Crystal	Symmetry	Theory	Remark	Static dielectric constant ε$_0$
ZnGa$_2$Te$_4$	P$\bar{4}$2m	PBEsol	doubtful	14